DFT results

Zr8Co3Cu (C222), +1% biaxial strain in the (010) plane
functional: DFT-r2SCAN
longest distance from Zr to its first shell of neighbours: 3.517 Å
strain normal to the (010) plane: -1.256 %